Simulation summary

r2SCAN+rVV10//rev-vdW-DF2 predicts that the elementary step CH₃CCH* → CH₃C* + CH* on RhAl(110) with mixed Al/Rh termination (remark: the same calculation in rev-vdW-DF2 missed its lab check) has an activation energy from the adsorbed reactant of 2.03 eV and an energy of the activated complex relative to the reactant in the gas phase of -0.56 eV.